DFT results

SevenNet-0 (machine-learned potential) run on Hg4SSe2Te [R3m], +0.75% biaxial strain in the (10-10) plane finished: energy difference ΔE with respect to the unstrained lattice = 0.494 meV atom⁻¹, average in-plane normal stress (+ tensile, − compressive) = 0.337 GPa